Calculated properties

| crystal | space group | system | functional | workfunction [eV] |
|---|---|---|---|---|
| Ni3 Ti5(110) surface | No. 123 | 8.4 Å thick film | PBEsol | 3.98 |